Calculations on the triclinic Li₄TeO₅(001) surface in P1̄ with r2SCAN meta-GGA (remark: may be polar) yield a surface energy per unit area of 1.11 J/m2.
With TASK, we obtain for monoclinic ordered CdSiAs₀.₅P₁.₅ in C2 a calculated smallest vertical gap minus fundamental gap at the TASK level of 0.00 eV.
With r2SCAN+U, we obtain for triclinic BiMnVO₅ (bismuth manganese vanadium oxide) in P1̄ a magnetic moment of 0.00 Bohr magnetons per atom.
With r2SCANh, we obtain for monoclinic Ca₂Nb₂O₇ (calcium pyroniobate) in P2₁ (remark: without LO-TO splitting) an ω_max(Γ) of 891 cm⁻¹.
With DD-r2SCANH with spin-orbit coupling, we obtain for tetragonal ordered Mg₀.₅Zn₀.₅S in P4̄m2 a bandgap difference (lowest direct − fundamental, DD-r2SCANH) of 0.00 eV.
With r2SCAN meta-GGA, we obtain for the orthorhombic intermetallic Dy₂Ni₃Ga₅(001) surface in Ibam a surface energy per unit area of 1.51 J/m2.
With r2SCAN0, we obtain for double perovskite barium lutetium tantalate a magnetic moment of 0.00 Bohr magnetons per atom.
Calculations on Gd6RuBi2 in P-62m with r2SCAN meta-GGA yield a calculated electronic band gap of 0.00 eV.
With r2SCAN meta-GGA, we obtain for orthorhombic Y₂CdN (yttrium cadmium nitride) in Cmcm a magnetic moment of 0.00 Bohr magnetons per atom.
With r2SCAN+rVV10, we obtain for tetragonal Ag₂CuTaTe₄ (silver copper tantalum telluride) in P4̄2m a magnetic moment of 0.00 Bohr magnetons per atom.
Calculations on the indium antimonide-IV(010) surface in Cmcm with r2SCAN+rVV10 yield a WF of 4.41 eV. In the lab, InSb (zinc blende, F-43m) shows a work function of 4.77 eV.
With r2SCAN meta-GGA, we obtain for tetragonal LiGa₂AsSe₂ in I4̄m2 a density ρ of 4.55 g cm⁻³, an E_hull (compound itself excluded from the hull) of 18 meV/atom and an E_coh of 3.37 eV per atom.
With r2SCAN+rVV10, we obtain for monoclinic ZnC₂O₄N₄H₆ (zinc hydrazinecarboxylate) in Pc a modulus of elasticity in shear of 16 GPa and an E of 41 GPa.
Calculations on Pr2Cu2Sn3 in Cmcm with r2SCAN meta-GGA yield a mean atomic volume of 23.6 A^3/atom.
Calculations on monoclinic SrGa₂As₂ (strontium gallium arsenide) in P2/m with r2SCAN meta-GGA yield an energy separation to the next conduction band at the CBM of 0.24 eV, a minimum VB1–VB2 splitting over states near the VBM of 0.38 eV, an effective hole mass m_h* along the direction of smallest mass of 0.18 mₑ, an effective hole mass m_h* along the direction of largest mass of 1.82 mₑ, an abs(E_v↑ − E_v↓) of 0.00 eV and a splitting between the top two valence bands at the VBM of 0.58 eV.
With r2SCAN+U+rVV10, we obtain for monoclinic RbMoBr₃Cl₃ in Cm a density ρ of 3.46 g cm⁻³ and an E_hull (compound itself excluded from the hull) of 127 meV/atom.